Compound, Symmetry, Theory, Lattice constant a [Å], Lattice constant b [Å], Lattice constant c [Å], Density [g/cm³], Mean distance to the nearest neighbour [Å]
Ti5W intermetallic, Cmmm, DFT-PBEsol, 4.525, 13.87, 3.137, 7.138, 2.679